[SiO₂(C₆H₅O₃)(OH)]²⁻ dianion in the aqueous phase, tetrahedral, singlet, ligand bound by 1 phenolic O; ligand, in any protonation state: maltolate
functional: B3LYP-D4/C-PCM with no outer waters
bond length from Si to the ligand's phenolic O: 1.750 Å
bond length from Si to oxo: 1.589 Å
bond length from Si to hydroxide: 1.706 Å